1. amorphous-phase InGaZnO4, O atom (bonded to 1 In and 2 Ga at 1.85 to 2.06 Å), non-defective cell, melt-quench realization 4: HSE06 on r²SCAN geometries (remark: such values missed their lab check; a learned potential made the glass) ¹⁷O quadrupolar coupling constant C_Q 2.95 MHz